Simulation summary

With LC-ωPBE, we obtain for AlBP2 in Pmn21 (+2.25% uniaxial strain along [100]) a theoretical band gap of 5.96 eV.

Calculations on IrNbTaHf in F$\bar{4}$3m with optB88-vdW yield a theoretical band gap of 0.00 eV.